am-InGaZnO₄, O atom (bonded to 4 Zn; 3.13 Å from the defect) at an O vacancy (charge 0; the missing O was bonded to 1 In, 1 Ga and 1 Zn; nearest metals Ga at 1.7 Å, Zn at 1.8 Å, In at 2.4 Å, Zn at 3.2 Å and In at 3.4 Å); HSE06 on r2SCAN geometries (remark: such values missed their lab check; a learned potential made the glass); oxygen-17 quadrupolar coupling C_Q: -1.83 MHz
amorphous In-Zn oxide (In:Zn = 1:2), O atom (bonded to 4 Zn; 2.65 Å from the defect) at an O vacancy holding one H (charge -1; as H on metal; the missing O was bonded to 1 In and 3 Zn; nearest metals In at 1.9 Å, Zn at 1.9 Å, Zn at 2.3 Å, Zn at 2.4 Å and Zn at 3.6 Å); HSE06 on r2SCAN geometries (remark: such values missed their lab check; a learned potential made the glass; it may ionize in a larger cell; metals trap two of the electrons, and in HSE06 such forms are almost never as stable as charge +1); oxygen-17 quadrupolar coupling C_Q: -2.48 MHz
gallium zinc oxide (amorphous, 5 Ga per 1 Zn), O atom (bonded to 2 Ga and 1 Zn; 3.38 Å from the defect) at an O vacancy (charge 0; the missing O was bonded to 3 Ga; nearest metals Ga at 1.5 Å, Ga at 1.9 Å, Ga at 2.5 Å, Ga at 3.1 Å and Ga at 3.5 Å); DFT (r2SCAN) (remark: such values missed their lab check; a learned potential made the glass); oxygen-17 quadrupolar coupling C_Q: 5.43 MHz; asymmetry parameter η of the electric field gradient tensor: 0.28
amorphous 3:1:2 indium-gallium-zinc oxide, O atom (bonded to 2 In and 1 Zn; to 2 In and 2 Zn without the defect; 3.11 Å from the defect) at an O vacancy (charge 0; the missing O was bonded to 2 In and 1 Ga; nearest metals In at 1.5 Å, In at 1.6 Å, Ga at 2.9 Å, Ga at 3.1 Å and In at 3.4 Å); HSE06 on r2SCAN geometries (remark: such values missed their lab check; a learned potential made the glass; it may ionize in a larger cell; includes a lasting rearrangement of the glass); oxygen-17 quadrupolar coupling C_Q: 4.91 MHz
amorphous Ga2O3, O atom (bonded to 3 Ga at 1.87 to 1.93 Å) (the lower in coupling of 2 such), defect-free, quenched sample 4; HSE06 on r2SCAN geometries (remark: such values missed their lab check; a learned potential made the glass); oxygen-17 quadrupolar coupling C_Q: 3.92 MHz
amorphous In-Ga oxide (In:Ga = 3:1), O atom (bonded to 2 In and 1 Ga at 1.92 to 2.11 Å), defect-free, quenched sample 1; LAK on r2SCAN geometries (remark: such values missed their lab check; a learned potential made the glass); oxygen-17 quadrupolar coupling C_Q: 5.85 MHz
indium gallium oxide (amorphous, 1 In per 1 Ga), O atom (bonded to 2 In and 1 Ga; 3.20 Å from the defect) at an O vacancy (charge 0; the missing O was bonded to 1 In and 3 Ga; nearest metals In at 1.5 Å, Ga at 1.6 Å, Ga at 2.7 Å, Ga at 2.7 Å and Ga at 3.1 Å); HSE06 on r2SCAN geometries (remark: such values missed their lab check; a learned potential made the glass; includes a lasting rearrangement of the glass); oxygen-17 quadrupolar coupling C_Q: 6.32 MHz
amorphous In-Zn oxide (In:Zn = 1:3), O atom (bonded to 1 In and 3 Zn; 3.01 Å from the defect) at an O vacancy (charge 0; the missing O was bonded to 2 In and 1 Zn; nearest metals Zn at 1.6 Å, In at 1.9 Å, In at 2.3 Å, Zn at 2.7 Å and Zn at 3.1 Å); DFT (r2SCAN) (remark: such values missed their lab check; a learned potential made the glass; it may ionize in a larger cell; the sign means little, as η is near 1); oxygen-17 quadrupolar coupling C_Q: -2.11 MHz; asymmetry parameter η of the electric field gradient tensor: 0.99
indium zinc oxide (amorphous, 1 In per 5 Zn), O atom (bonded to 2 In and 2 Zn at 2.08 to 2.21 Å), defect-free, quenched sample 1; LAK on r2SCAN geometries (remark: such values missed their lab check; a learned potential made the glass); oxygen-17 quadrupolar coupling C_Q: 3.26 MHz
indium zinc oxide (amorphous, 5 In per 1 Zn), O atom (bonded to 4 In; 3.22 Å from the defect) at interstitial H (charge -1; as H on metal; nearest metals In at 1.8 Å, In at 2.6 Å, In at 2.7 Å, In at 3.0 Å and In at 3.1 Å); LAK on r2SCAN geometries (remark: such values missed their lab check; a learned potential made the glass; usually not the lowest form at this charge); oxygen-17 quadrupolar coupling C_Q: 2.07 MHz
gallium zinc oxide (amorphous, 1 Ga per 2 Zn), O atom (neighbours Ga at 1.86 Å (which has 4 O), Zn at 2.01 Å (4 O), Zn at 2.01 Å (4 O), Zn at 2.18 Å (4 O); 2.73 Å from the defect) at an O vacancy (charge +2; the missing O was bonded to 4 Zn; nearest metals Zn at 2.1 Å, Zn at 2.4 Å, Zn at 2.5 Å, Zn at 2.9 Å and Ga at 3.0 Å); LAK on r2SCAN geometries (remark: such values missed their lab check; a learned potential made the glass; includes a lasting rearrangement of the glass; the sign means little, as η is near 1); oxygen-17 quadrupolar coupling C_Q: 2.62 MHz; asymmetry parameter η of the electric field gradient tensor: 0.89
amorphous 1:1:2 indium-gallium-zinc oxide, O atom (of a hydroxyl; neighbours Zn at 1.95 Å (which has 4 O), Ga at 2.04 Å (5 O), In at 2.62 Å (4 O); H at 0.981 Å; 0.98 Å from the defect) at interstitial H (charge -1; as a hydroxyl; nearest metals Zn at 2.4 Å, Ga at 2.6 Å, Ga at 2.7 Å, Zn at 3.0 Å and Ga at 3.0 Å); HSE06 on r2SCAN geometries (remark: such values missed their lab check; a learned potential made the glass; metals trap two of the electrons, and in HSE06 such forms are almost never as stable as charge +1); oxygen-17 quadrupolar coupling C_Q: -6.02 MHz; asymmetry parameter η of the electric field gradient tensor: 0.75
amorphous In-Ga-Zn oxide (In:Ga:Zn = 3:2:1), O atom (bonded to 1 In, 2 Ga and 1 Zn; 2.84 Å from the defect) at an O vacancy holding two H (charge +2; as one H on metal and a hydroxyl; the missing O was bonded to 2 In, 1 Ga and 1 Zn; nearest metals Ga at 1.9 Å, Zn at 2.4 Å, In at 2.7 Å, In at 3.0 Å and In at 3.7 Å); DFT (r2SCAN) (remark: such values missed their lab check; a learned potential made the glass); oxygen-17 quadrupolar coupling C_Q: 1.14 MHz; asymmetry parameter η of the electric field gradient tensor: 0.54
amorphous In-Ga-Zn oxide (In:Ga:Zn = 2:1:3), O atom (bonded to 3 In and 1 Zn; 2.68 Å from the defect) at an O vacancy holding one H (charge -1; as H on metal; the missing O was bonded to 2 In and 1 Zn; nearest metals Zn at 1.8 Å, In at 2.1 Å, In at 2.3 Å, In at 3.3 Å and In at 3.4 Å); HSE06 on r2SCAN geometries (remark: such values missed their lab check; a learned potential made the glass; metals trap two of the electrons, and in HSE06 such forms are almost never as stable as charge +1; includes a lasting rearrangement of the glass); oxygen-17 quadrupolar coupling C_Q: 1.49 MHz
amorphous 1:1:4 indium-gallium-zinc oxide, O atom (bonded to 4 Zn at 1.92 to 2.03 Å), defect-free, quenched sample 2; DFT (r2SCAN) (remark: such values missed their lab check; a learned potential made the glass); oxygen-17 quadrupolar coupling C_Q: 1.89 MHz; asymmetry parameter η of the electric field gradient tensor: 0.67
amorphous 10:1:1 indium-gallium-zinc oxide, O atom (bonded to 1 In and 2 Ga at 1.84 to 2.15 Å), defect-free, quenched sample 4; r2SCAN with semicore states (remark: such values missed their lab check; a learned potential made the glass); oxygen-17 quadrupolar coupling C_Q: 5.23 MHz
amorphous In-Ga-Zn oxide (In:Ga:Zn = 4:2:3), O atom (bonded to 1 Ga and 3 Zn; 3.37 Å from the defect) at an O vacancy (charge 0; the missing O was bonded to 3 In; nearest metals In at 1.5 Å, In at 2.1 Å, In at 2.5 Å, Zn at 2.8 Å and Zn at 3.3 Å); DFT (r2SCAN) (remark: such values missed their lab check; a learned potential made the glass); oxygen-17 quadrupolar coupling C_Q: -3.90 MHz; asymmetry parameter η of the electric field gradient tensor: 0.57
amorphous 1:2:1 indium-gallium-zinc oxide, O atom (bonded to 1 In and 2 Ga; 3.63 Å from the defect) (the lower in coupling of 2 such) at an O vacancy holding two H (charge 0; as two H on metals; the missing O was bonded to 1 Ga and 3 Zn; nearest metals Zn at 1.7 Å, Zn at 1.9 Å, Zn at 1.9 Å, Ga at 2.4 Å and In at 3.5 Å); LAK on r2SCAN geometries (remark: such values missed their lab check; a learned potential made the glass; includes a lasting rearrangement of the glass); oxygen-17 quadrupolar coupling C_Q: 5.69 MHz
amorphous 1:4:1 indium-gallium-zinc oxide, O atom (bonded to 1 In and 2 Ga; 2.63 Å from the defect) at an O vacancy holding two H (charge +2; as one H on metal and a hydroxyl; the missing O was bonded to 1 In and 2 Ga; nearest metals Ga at 1.6 Å, Ga at 2.0 Å, In at 2.6 Å, Ga at 3.2 Å and Ga at 3.3 Å); DFT (r2SCAN) (remark: such values missed their lab check; a learned potential made the glass); oxygen-17 quadrupolar coupling C_Q: 5.44 MHz; asymmetry parameter η of the electric field gradient tensor: 0.61